DFT results

Q: What does DFT (r2SCAN) give for Hf$_2$TiInN (P4/mmm, tetragonal)?
A: The wavelength of the reflectance dip is 610 nm and the reflectivity at the dip wavelength is 44 %.

Task: estimate the DFT (r2SCAN) result for Sr$_2$Mg$_4$Au$_3$Zn (P$\bar{4}$m2, tetragonal).
Answer: wavelength of the reflectance dip 670 nm and reflectivity at the dip wavelength 73 %